DFT results

Task: estimate the r2SCAN+U+rVV10 shifted to the HSE06 gap result for NaTl3Fe2Cl8 in C2.
Answer: refractive index in the long-wavelength limit 1.87, ion-clamped dielectric constant 3.49, n(589 nm) 1.92, birefringence Δn at long wavelengths 0.054, optical birefringence at 589 nm 0.061 and reciprocal dispersive power 26

Task: estimate the r2SCAN shifted to the HSE06 gap result for LiTlO2 in I41/amd.
Answer: refractive index in the long-wavelength limit 2.32, ion-clamped dielectric constant 5.38, n(589 nm) 2.52, birefringence Δn at long wavelengths 0.022, optical birefringence at 589 nm 0.044 and photon energy hν at the 1 per micron onset of direct absorption 2.53 eV

Q: What does r2SCAN+U give for AgCuMnCl6 in C2/c?
A: The Cl 3p orbital occupancy per atom is 5.5 and the Cl 3p-band center vs. E_F (occupied states) is -2.86 eV.

Task: estimate the r2SCAN+rVV10 result for rhombohedral Al7Te10 in R32.
Answer: Pugh ratio (K/G) 1.41, longitudinal acoustic velocity 3.22 km s⁻¹, S-wave velocity V_S 1.94 km s⁻¹, Debye-averaged speed of sound 2.15 km s⁻¹, Debye characteristic temperature 201 K and theoretical minimum κ_L 0.39 W/(m K)